compound; symmetry; case; method; remark; result
gas-phase dissociative ionization e⁻ + Ti(MeCp)I3 → TiI3⁺ + MeCp + 2 e⁻; -; -; r2SCAN-D4//ωB97X-D3(BJ); not checked against measurements; thermochemical threshold energy at 0 K 11.30 eV
a-GaZnO (Ga:Zn = 5:1); -; "O atom (bonded to 3 Ga; 2.91 Å from the defect) at an O vacancy (charge 0; the missing O was bonded to 2 Ga and 1 Zn; nearest metals Ga at 1.6 Å, Ga at 1.8 Å, Zn at 2.5 Å, Ga at 3.0 Å and Ga at 3.3 Å)"; r²SCAN; "such values missed their lab check; a learned potential made the glass"; "quadrupole coupling C_Q of ¹⁷O 5.06 MHz; field-gradient asymmetry η 0.25"
gas-phase ion-pair formation e⁻ + NMe2 → NMe⁺ (rearranged) + CH3⁻ + e⁻; -; parent molecule: dimethylaminyl radical; ωB97M-V//ωB97X-D3(BJ); not checked against measurements; thermochemical threshold energy at 0 K 10.59 eV
Al2Ti; Cmmm; point defect Ti_i, with b the longer of the a and b axes; r²SCAN; "this method missed its lab check on diffusion in compounds; a lower path may exist; uses lower magnetic states in which it wasn't relaxed"; "migration barrier (along a) 1.25 eV; activation energy of diffusion, formation plus migration (along a, stoichiometric crystal at 300 °C) 5.49 eV; migration barrier (along b) 2.35 eV; activation energy of diffusion, formation plus migration (along b, stoichiometric crystal at 300 °C) 6.59 eV; migration barrier counted from the lowest metastable state on its path (along b) 1.26 eV"
wurtzite GaN co-doped with Mg (25% of cation sites) and Hf (25% of cation sites); -; stress-free, single Ga24Mg12Hf12N48 special quasirandom structure, lowest-barrier path found without constraints for polarization reversal in 48 formula units; GGA-PBEsol; not checked against measurements; switching barrier 66.3 meV per formula unit
C6H6 adsorbed on the Si-terminated (112) surface of tetragonal MoSi2; -; -; rev-vdW-DF2; this method missed its lab check; "adsorption energy (negative if bound) -0.87 eV; formation energy (against CH4(g) and H2(g)) 5.49 eV"
the reaction CH3CH2I* → CH2CH2I* + H* on Ru(0001) precovered with 5.9 CH3 per nm²; -; 1.02 nm² cell; optB88-vdW//rev-vdW-DF2; "the same calculation in rev-vdW-DF2 missed its lab check on clean surfaces' barriers; the saddle is mainly another motion than the bond's breaking; the clean surface's value is doubtful; further bonds break past the saddle; the top lies below the separated reactants or products"; energy of the transition state less that on the clean surface, both relative to the gas 0.24 eV
pair of neutral Al and As atoms in vacuum; -; lowest-energy spin-unrestricted solution found; scalar-relativistic r2SCAN; -; "net number of unpaired spins (1.8 Å apart) 0.00; net number of unpaired spins (2 Å apart) 2; net number of unpaired spins (2.2 Å apart) 2"
isolated Cu atom on a suspended pristine GaS monolayer; -; -; HSE06+rVV10 on r2SCAN+rVV10 geometries; the same calculation in r2SCAN+rVV10 missed its lab check; binding energy (at its deepest site, against the free atom, positive if bound) 1.09 eV
XeF2 on OH/H-terminated Si(100)-(2×1), one of each per dimer, with the OH groups all on one side of the dimer row; -; coverage 0.85 per nm², reacted: split into Xe (unbound) and 2 × F (on Si), 2 Xe-F bonds opened; r2SCAN+rVV10; "not checked against measurements; other products may be lower"; reactive adsorption energy from the gas (negative if exothermic) -7.21 eV
clean (110) surface of molybdenum; -; reaction MeSH → CH3S* + H* (MeSH = methanethiol), 1.12 nm² surface unit cell, gas-phase pressure of 10 Pa; transition-state theory on r2SCAN+rVV10; "this method missed its lab check on sticking probabilities; an upper limit; no saddle was found"; "log10 of the net rate per site in s⁻¹, ignoring competing reactions (150 °C) 4.6; log10 of the net rate per site in s⁻¹, ignoring competing reactions (250 °C) 4.5; log10 of the net rate per site in s⁻¹, ignoring competing reactions (350 °C) 4.5; log10 of the net rate per site in s⁻¹, ignoring competing reactions (450 °C) 4.5"
a-InGaZnO4 (cooling rate 270 K/ps); -; "O atom (neighbours Ga at 1.89 Å (which has 4 O), Zn at 2.06 Å (4 O), In at 2.27 Å (4 O), In at 2.45 Å (5 O); 2.45 Å from the defect) at an O vacancy (charge +1; the missing O was bonded to 3 In and 1 Ga; nearest metals In at 1.5 Å, In at 2.1 Å, In at 2.4 Å, Ga at 2.8 Å and In at 3.6 Å)"; r²SCAN; "a learned potential made the glass; this form is never the stable one in HSE06"; "net s spin on the atom (in its PAW sphere) 0.006 electrons; net p spin on the atom (in its PAW sphere) 0.033 electrons"
the reaction Al(CH3CH(CH2)CH3)F* → Al(CH3CH(CH2)CH3)* + F* on Al-terminated Al3Ta(110); -; -; RPBE//rev-vdW-DF2; this method puts whole depositions too far uphill; reaction energy (each species adsorbed separately) 0.58 eV
clean TiN(100); -; "reaction RuCp2 → C10H9Ru* + H* (by C-H scission, on the surface's metal atoms; RuCp2 = bis(cyclopentadienyl)ruthenium) at a full inhibitor layer of aniline (bound by aniline → C6H6N* + ½ H2; 4.5 per nm²), less one molecule per cell,, 1.78 nm² surface unit cell, gas-phase pressure of 10 Pa"; transition-state theory on rev-vdW-DF2//r2SCAN+rVV10; "not checked against measurements; an unconfirmed saddle; assumes that the H is carried off; other bonds change too; with estimated vibrations"; "log10 of the net rate per site in s⁻¹, ignoring competing reactions (150 °C) -0.1; log10 of the net rate per site in s⁻¹, ignoring competing reactions (250 °C) 0.3; log10 of the net rate per site in s⁻¹, ignoring competing reactions (350 °C) 0.4"
pristine copper (111) substrate; -; C atom (bonded to 2 H and 2 C) of intact adsorbed EtCOOH, adsorbate coverage of 1.14 per nm²; r2SCAN on r2SCAN+rVV10 geometries; -; Bader charge of C (ground state) 0.04 e
the reaction Co(iPr-amd)2* → Co(CH3CH(CH2)NC(CH3)NCH(CH3)CH3)(iPr-amd)* + H* on Co/Si-terminated CoSi(100); -; iPr-amd: N,N'-diisopropylacetamidinate; rev-vdW-DF2; the barrier may be too low, as DFT didn't follow the whole path; "C-H distance in the transition state (breaking bond) 1.65 Å; magnitude of the transition state's imaginary frequency (rigid slab) 482 cm-1; net Bader charge on the adsorbate in the transition state -1.58 e; zero-point correction to the forward barrier -0.12 eV"